DFT results

HSE run on MnPb (space group P213) finished: magnetization M = 2.13 μ_B/atom
HSE run on Al5 Cu1 (space group P-3m1) (remark: doubtful: it includes the strain energy of another functional's geometry) finished: formation energy from the elements = -0.04 eV/atom
r²SCAN run on S3 Sc2 (space group R-3c) finished: theoretical VBM–CBM gap = 1.90 eV [experiment: S3 Sc2 (Fddd): band gap = 2.78 eV]
PET-MAD-S 1.6 (machine-learned potential) run on cubic SrF₂ (space group Fm-3m) finished: average lattice thermal conductivity at 300 K = 9.093 W/m·K, isotopically pure lattice thermal conductivity κ_pure at 300 K, averaged over x, y and z = 9.106 W/m·K [experiment: thermal conductivity = 8 W/(m K) (single crystal)]
WC run on Heusler ScCu2In (space group Fm-3m), +2% biaxial strain in the (001) plane, other dimensions held finished: theoretical VBM–CBM gap = 0.00 eV
PET-MAD-S 1.6 (machine-learned potential) run on Al4 As2 N1 P1 (space group P-42m), +1% biaxial strain in the (001) plane (remark: without LO-TO splitting) finished: ω_max(Γ) = 498 cm⁻¹
PET-OMat-S (machine-learned potential) run on Mg2ZnO3 (space group P4/nmm), +3% uniaxial strain along [100], other dimensions held finished: total energy per atom referenced to zero strain = 7.654 meV per atom, uniaxial tensile stress (negative in compression) = 8.131 GPa
r2SCAN+SOC run on As1 Nb4 P3 (space group C2), +1.5% biaxial strain in the (001) plane, other dimensions held finished: theoretical VBM–CBM gap = 0.00 eV
PET-MAD-S 1.6 (machine-learned potential) run on Be4 Mg1 S2 Se3 (space group Imm2) finished: wavenumber of the lowest-lying optical phonon at the Brillouin zone centre (negative if imaginary) = 66.82 cm⁻¹
LDA run on Ba2 Cu1 F2 O2 (space group I4/mmm) finished: theoretical VBM–CBM gap = 0.00 eV
optB88-vdW run on Ba3 Mg4 O7 (space group Immm) (remark: doubtful: it includes the strain energy of another functional's geometry) finished: formation energy from the elements = -2.56 eV/atom
r2SCAN0 run on Au1 I2 Rb1 (space group P6₃/mmc) finished: theoretical VBM–CBM gap = 5.12 eV
HISS run on 1T-MnSe₂ (space group P-3m1) finished: largest single-site spin moment (m_max) = 3.929 Bohr magnetons [experiment: MnSe2 (cubic, Pa-3): ordered moment = 5 μB (for Mn, 4.2 K)]
HSE run on O2 Si1 (space group I-4) finished: length of lattice vector a = 8.789 Å, c = 5.064 Å, mass per unit volume = 2.040 g/cm^3, mean nearest-neighbor separation = 1.608 Å [experiment: O2 Si1 (α-tridymite): density = 2.27 g/cm³ (298 K)]
HSE run on Al4 As3 In2 N3 (space group P3m1) (remark: doubtful: it includes the strain energy of another functional's geometry) finished: formation energy from the elements = -0.36 eV/atom
HSE run on LiSc2NbO6 (space group R3) finished: formation energy from the elements = -3.17 eV/atom
r2SCAN+rVV10+SOC run on Mg1 Pb1 S4 Sn1 Zn1 (space group P2/m) (remark: doubtful: it includes the strain energy of another functional's geometry) finished: formation energy from the elements = -0.83 eV/atom
HSE run on WNi3Zn2 (space group P4/mmm) finished: mean atomic volume = 12.2 Å³ per atom
vdW-DF3-opt1 run on In1 Si1 Te3 (space group R-3) (remark: doubtful) finished: me* = 0.37 m0
GGA-PBEsol run on Y4O (space group Pm-3m) finished: wavenumber of the lowest-lying optical phonon at the Brillouin zone centre (negative if imaginary) = 145.9 cm⁻¹, dimensionless electron–phonon coupling λel-ph = 0.691, electron mean free path at 300 K = 2.482 nm
rev-vdW-DF2 run on Cs2CdS2 (space group Ibam) finished: formation energy from the elements = -1.14 eV/atom
TM run on zinc-blende SnGe, +1.5% biaxial strain in the (001) plane finished: density of states within about 0.2 eV of the Fermi energy = 0.028 states/eV per atom, total energy per atom referenced to zero strain = 3.293 meV per atom, average of the two in-plane principal stresses (tension taken as positive) = 1.454 GPa
PET-OMat-S (machine-learned potential) run on HfZrSn (space group I4mm) finished: polycrystalline shear modulus in the Voigt-Reuss-Hill approximation = 40.73 GPa, Hill-averaged Young's modulus = 108.1 GPa, C11 = 131.3 GPa, C12 = 116.8 GPa, C13 = 70.08 GPa, C33 = 163.6 GPa
GGA-PBEsol run on Cd1 S3 Zn2 (space group I-4m2), +3% biaxial strain in the (001) plane, other dimensions held finished: total energy per atom referenced to zero strain = 15.74 meV per atom, average of the two in-plane principal stresses (tension taken as positive) = 4.043 GPa
r²SCAN run on Ga1 Hf1 Sc2 (space group P4/mmm) finished: formation energy from the elements = -0.33 eV/atom
GGA-PBEsol run on As1 B2 In3 Sb4 (space group R3m) finished: wavenumber of the lowest-lying optical phonon at the Brillouin zone centre (negative if imaginary) = 24.96 cm⁻¹
PET-OMat-S (machine-learned potential) run on Li1 Te2 Y1 (space group I4₁/amd) (remark: without LO-TO splitting) finished: ω_max(Γ) = 159 cm⁻¹
TM run on Br6 Hg1 K1 La1 (space group P312), at 1 GPa finished: theoretical VBM–CBM gap = 2.39 eV
HSE run on Ag2SnGeBr6 (space group R3), -4.5% uniaxial strain along [0001], other dimensions held finished: wavenumber of the lowest-lying optical phonon at the Brillouin zone centre (negative if imaginary) = 24.46 cm⁻¹
r²SCAN run on Al1 Cu1 Rh2 (space group P4/mmm) finished: density of states within about 0.2 eV of the Fermi energy = 0.950 states/eV per atom, mean Fermi velocity ⟨vF⟩ = 2.962 10⁵ m/s
r2SCAN0 run on Cu2 Mg1 S4 Si1 (space group Pmn2₁), +1.5% biaxial strain in the (001) plane finished: theoretical VBM–CBM gap = 3.99 eV [experiment: unstrained Cu2 Mg1 S4 Si1 (orthorhombic, Pmn21): band gap = 3.2 eV]
LDA run on Hg3 S7 Zn4 (space group I-4m2) finished: harmonic mean of the directional hole effective masses = 0.194 m0